r²SCAN+rVV10 on rescaled PBEsol geometries gives a large monolayer island on the (110) surface of AlNi in #221 (unreconstructed surface, 2D Wulff shape from step edges parallel to [1-10], [1-11] and [001], T = 0 K) (remark: this method missed its lab check) a fraction of the island perimeter made up of steps along [1-11] of 8 %.